DFT results

When gaseous Ir(O)H (name: hydridooxoiridium) is calculated with binary-encounter-Bethe (BEB) theory on Hartree-Fock orbitals with an ωB97M-V threshold (remark: not checked against measurements; Hartree-Fock's electronic state may differ from DFT's), the peak total electron-impact ionisation cross-section is 7.36 Å² and the electron energy at the ionization cross section maximum is 80 eV.
When the reaction AlHF2* → AlF2* + H* on Al/Ir-terminated IrAl(110) is calculated with harmonic transition-state theory on rev-vdW-DF2 (remark: this method missed its lab check on barriers), the log10 of the site-normalized backward rate constant in s⁻¹ at unit coverages, 300 °C is 11.5 and the base-10 logarithm of the reactive sticking coefficient at 300 °C is 0.0.
We ran scalar-relativistic LDA on an isolated pair of neutral C and Pd atoms (lowest electronic state found, relative to the separate atoms) (remark: not checked against measurements) and found that its potential energy of interaction with the atoms 1 Å apart is 27.28 eV, its potential energy of interaction with the atoms 1.1 Å apart is 13.08 eV, its potential energy of interaction with the atoms 1.2 Å apart is 4.747 eV, its potential energy of interaction with the atoms 1.3 Å apart is -0.146 eV, its potential energy of interaction with the atoms 1.4 Å apart is -2.936 eV and its potential energy of interaction with the atoms 1.5 Å apart is -4.408 eV.
When the gas-phase reaction Al(CH3)3 + Si(NH2)(OSiH3)3 → Al(NHSi(OSiH3)3)(CH3)2 + CH4 (second reactant: a molecular model of an amino group on oxide; surface modeled: silicon oxynitride) is calculated with PW6B95-D3(BJ)//ωB97X-D3(BJ) (remark: not checked against measurements; the new group bends back onto the metal, which a surface may not allow), the 298 K reaction enthalpy is -127.7 kJ/mol.
When the transition state of the gas-phase ligand exchange PtCl2(CO)2 + SiH3N(CH3)2 → Pt(N(CH3)2)Cl(CO)2 + SiH3Cl (singlet path) is calculated with ωB97X-D3(BJ), the Pt-Cl distance (breaking bond) is 2.83 angstrom, the bond order (Mayer) of the Pt–Cl bond undergoing cleavage is 0.21, the Si-N distance (breaking bond) is 1.96 angstrom, the bond order (Mayer) of the Si–N bond undergoing cleavage is 0.68, the length of the forming Pt–N bond is 2.09 angstrom and the Mayer bond order of the developing platinum–nitrogen bond is 0.50.
When Mo₅₀Al₅₀ with an amorphous structure (formed by rapid cooling of the melt) is calculated with PBEsol (remark: a learned potential made the glass), the N(E_F) is 0.58 states/(eV atom).
We ran LAK on r²SCAN geometries on an O atom (bonded to 1 In, 1 Ga and 1 Zn; 3.84 Å from the defect) at interstitial H (charge -1; as a hydroxyl; nearest metals Zn at 2.4 Å, Zn at 2.4 Å, Ga at 2.5 Å, In at 2.9 Å and Ga at 2.9 Å) in reduced-density amorphous InGaZnO₄ (ρ = 5.53 g cm⁻³) (remark: such values missed their lab check; a learned potential made the glass; metals trap two of the electrons, and in HSE06 such forms are almost never as stable as charge +1; includes a lasting rearrangement of the glass) and found that its ¹⁷O quadrupolar coupling constant C_Q is 4.91 MHz.
We ran r²SCAN on 1/3[11̄00](0001) slip in titanium (P6₃/mmc) (ε_xx = ε_yy = −2%, with x and y in the plane) (remark: not checked against measurements; this method probably overstates the magnetism) and found that its unstable stacking fault energy γ_usf with relaxation only normal to the slip plane is 444 mJ/m², its normalized displacement at the GSFE curve maximum, with atoms relaxed only normal to the fault plane is 0.74, its τ_max (relaxed only along the normal) is 6.31 GPa and its generalised stacking fault energy at complete slip, with relaxation restricted to the normal direction is 331 mJ/m².
When GeCl₄ adsorbed on Cl-terminated Si(100)-(2×1) with one Cl per dimer atom (undissociated, 0.85 molecules/nm²) is calculated with r²SCAN+rVV10, the net charge of the adsorbed species by Bader partitioning is 0.00 e and the ΔE_vac on adsorption is 0.04 eV.
When the initial uptake of (cyclopentadienyl)indium with no inhibitor on clean Mo(110) vs. amorphous Al₂O₃ with 7.2 OH/nm² (10 Pa precursor partial pressure) is calculated with transition-state theory on r²SCAN+rVV10 (no better than guessing on published processes) (remark: this method missed its lab check on sticking probabilities; first steps on ideal surfaces, not a film's selectivity; one patch of a glass that a learned potential made; the slab has a lower form; this approach missed its lab check on selectivity; uptake on Mo(110) may be too high), the log10(R_Mo(110)/R_Al₂O₃) for uptake at 150 °C is 1.6, the log10(R_Mo(110)/R_Al₂O₃) for uptake at 250 °C is 2.0 and the log10(R_Mo(110)/R_Al₂O₃) for uptake at 350 °C is 2.3.
We ran scalar-relativistic CCSD(T) on an isolated pair of neutral Sb and I atoms (lowest electronic state found, classical scattering by the repulsive part of the potential, by centre-of-mass energy) (remark: not checked against measurements) and found that its momentum-transport cross section for collisions at 100 eV is 6.00 Å² and its momentum-transport cross section for collisions at 300 eV is 3.80 Å².
We ran HSE06 on Si on C's site next to a vacancy of C in 4H-SiC (P63mc) (4H polytype, charge +1, spin 1/2, on the quasi-cubic site of C and the quasi-cubic site of C, about C1 symmetry, nucleus: Si with 3 C at 1.84 to 1.88 Å, with the most spin) (remark: the isotropic part lacks core polarization) and found that its ²⁹Si isotropic hyperfine coupling constant is -122 MHz and its anisotropic ²⁹Si hyperfine constant b (A∥ = a + 2b) is -24.3 MHz.
We ran ωB97X-D3(BJ) on gaseous ScCl2Br⁻ (doublet, anion of: bromodichloroscandium) and found that its harm. freq. (mode 1/6, ascending) is 67 cm^-1, its harm. freq. (mode 2/6, ascending) is 76 cm^-1, its harm. freq. (mode 3/6, ascending) is 78 cm^-1, its harm. freq. (mode 4/6, ascending) is 228 cm^-1, its harm. freq. (mode 5/6, ascending) is 352 cm^-1 and its harm. freq. (mode 6/6, ascending) is 386 cm^-1.
When TiCl₄ adsorbate on a clean bixbyite Y₂O₃(111) slab (undissociated, 0.52 molecules/nm²) is calculated with RPBE-D3//r²SCAN+rVV10 (remark: not checked against measurements; at best metastable, as a reacted form is lower in r2SCAN+rVV10), the binding energy to the surface (negative if bound) is -3.16 eV.
When gaseous AcOnBu (name: butyl acetate) is calculated with ωB97M-V//ωB97X-D3(BJ) (remark: not checked against measurements), the adiabatic ionization energy (AIE) including structural rearrangement of the cation is 8.89 eV.
We ran scalar-relativistic r²SCAN on an isolated pair of neutral Ni and I atoms (lowest electronic state found, relative to the separate atoms) (remark: not checked against measurements) and found that its potential energy of interaction with the atoms 0.7 Å apart is 687.4 eV, its potential energy of interaction with the atoms 0.8 Å apart is 420.3 eV, its potential energy of interaction with the atoms 0.9 Å apart is 256.6 eV, its potential energy of interaction with the atoms 1 Å apart is 155.5 eV, its potential energy of interaction with the atoms 1.1 Å apart is 95.53 eV and its potential energy of interaction with the atoms 1.2 Å apart is 59.84 eV.
When TiCl4 adsorbed on graphite(0001) (undissociated, 0.77 molecules/nm²) is calculated with rev-vdW-DF2//r²SCAN+rVV10 (remark: not checked against measurements), the binding energy to the surface (negative if bound) is -0.43 eV.
We ran ωB97M-V/C-PCM//B3LYP-D4 with no outer waters and a literature proton hydration energy on the aqueous equilibrium [MoO2(C6H7O7)(OH)] ⇌ [MoO2(C6H6O7)(OH)]⁻ + H⁺ (ligand, in any protonation state: citrate) (remark: the same calculation in ωB97M-V/SMD missed its lab check) and found that its negative base-10 logarithm of the acid dissociation constant at 25 °C is -5.2.
We ran ωB97M-V//ωB97X-D3(BJ) on AlH⁺ formation from gas-phase AlH₂ (e⁻ + AlH₂ → AlH⁺ + H + 2e⁻) (remark: not checked against measurements) and found that its E_th (thermochemical, 0 K) is 10.12 eV.
When LaCo2B2 (I4/mmm) (r2SCAN structure) is calculated with r²SCAN + Boltzmann transport with a constant mean free path (remark: not checked against measurements), the orbital MR (B ⊥ I, Bλ = 100 T nm, three-axis average) is 0.72 %, the orbital MR (B ⊥ I, Bλ = 1000 T nm, three-axis average) is 19 %, the orbital contribution to the longitudinal magnetoresistance at Bλ = 100 T nm, averaged over x, y and z is 0.35 % and the orbital contribution to the longitudinal magnetoresistance at Bλ = 1000 T nm, averaged over x, y and z is 9.9 %.
When o-HfO₂:Zr (Pca2₁, 50% of cations) with the dopants filling successive neighbouring cation planes stacked along [010] (Hf₁₆Zr₁₆O₆₄ supercell, zero stress) is calculated with HSE06 (remark: not checked against measurements), the arithmetic mean of the Voigt and Reuss bulk moduli is 216 GPa and the G_VRH is 115 GPa.
When the reaction As2(g) → As2* (adsorption of a growth species) on hydrogen-covered GaP(001)-(2×2) surface (one H on each dimer, 1.18 nm² cell) is calculated with HSE06-D3(BJ)//r²SCAN+rVV10 (remark: not checked against measurements), the adsorption energy (negative if bound) is -0.94 eV.
We ran PBE0-D3(BJ)//ωB97X-D3(BJ) on the gas-phase ion-pair formation e⁻ + SiH2F(NsBu2) → SiH2F⁻ + NsBu2⁺ (rearranged) + e⁻ (remark: not checked against measurements) and found that its E_th (thermochemical, 0 K) is 7.11 eV.
When an O atom (bonded to 1 In and 3 Zn; 3.72 Å from the defect) at an O vacancy holding one H (charge +1; as H on metal; the missing O was bonded to 1 In, 1 Ga and 1 Zn; nearest metals Ga at 1.9 Å, Zn at 2.3 Å, In at 2.6 Å, Zn at 3.0 Å and In at 3.5 Å) in amorphous In-Ga-Zn oxide (In:Ga:Zn = 4:2:3) is calculated with LAK on r²SCAN geometries (remark: such values missed their lab check; a learned potential made the glass; the sign means little, as η is near 1), the ¹⁷O quadrupolar coupling constant C_Q is -2.07 MHz.
We ran PBEsol on aluminum atoms randomly occupying copper lattice sites in copper dialuminide (I4/mcm) (concentration 19% on the copper sublattice, 6.2 per 100 sites overall) and found that its density of states at the Fermi level is 0.29 states/(eV atom).
When the Sc + Cu system (two neutral atoms in free space) (lowest electronic state obtained, classical binary collision, repulsive part of the potential only, energy in the centre-of-mass frame) is calculated with scalar-relativistic PBE0 (remark: not checked against measurements), the momentum-transport cross section for collisions at 100 eV is 3.19 Å², the momentum-transport cross section for collisions at 300 eV is 1.91 Å², the momentum-transport cross section for collisions at 1000 eV is 1.02 Å² and the momentum-transport cross section for collisions at 3000 eV is 0.519 Å².
We ran r²SCAN+rVV10 on SiCl₄ adsorbed on bare hexagonal La₂O₃(0001) (undissociated, 0.83 molecules/nm²) (remark: not checked against measurements; at best metastable, as a reacted form is lower in r2SCAN+rVV10) and found that its binding energy to the surface (negative if bound) is -1.75 eV.
We ran optB88-vdW//r²SCAN+rVV10 on the reaction [C2H2N3]* + Ru(EtCp)2 → EtCp* + [C2H2N3]Ru(EtCp) (Ru(EtCp)2 = bis(ethylcyclopentadienyl)ruthenium) at a full inhibitor layer of 1,2,4-triazole (bound by triazole + OH* → C2H2N3* + H2O; 3.4 per nm²) on amorphous SiO₂ with 4.1 OH/nm² (1.45 nm² periodic slab model) (remark: not checked against measurements; one patch of a glass that a learned potential made; the slab has a lower form) and found that its energy of the separated products relative to the separated reactants is 2.11 eV.
We ran r²SCAN-D4//ωB97X-D3(BJ) on the gas-phase DEA reaction SiBrI₃ + e⁻ → SiBrI₂⁻ + I (remark: not checked against measurements) and found that its E_th (thermochemical, 0 K) is -0.30 eV.
We ran PBEsol on tetragonal (P42/nmc) ZrO₂:Ba with Ba at a cation-site fraction of 6.25% and compensating V_O at an O-site fraction of 3.12% (zero external stress, random alloy modelled by one Zr₃₀Ba₂O₆₂ SQS) (remark: not checked against measurements; the tetragonal cell is distorted, and is tetragonal only on average) and found that its average ion-clamped dielectric constant ε_∞ is 5.47.
When the reaction Sc(MeCp)* → Sc(cyclo[C(CH2)CHCHCHCH])* + H* on Al/Sc-terminated Al3Sc(111) is calculated with r²SCAN+rVV10//rev-vdW-DF2 (remark: the same calculation in rev-vdW-DF2 missed its lab check; the barrier may be too low, as DFT didn't follow the whole path), the forward barrier E_a,fwd, referenced to the adsorbed reactant is 1.09 eV.
We ran rev-vdW-DF2 on an ordered monolayer of the sulfonic acid C12H26O3S (R-SO3H → RSO3* + H*, R = dodecyl, H* on a surface anion) on clean monoclinic HfO₂(001) (remark: this kind of calculation missed its lab check; at one density or more, includes a rearrangement of the surface) and found that its grafting density that minimizes the energy per molecule (candidates 2.53 and 3.79) is 2.53 molecules/nm².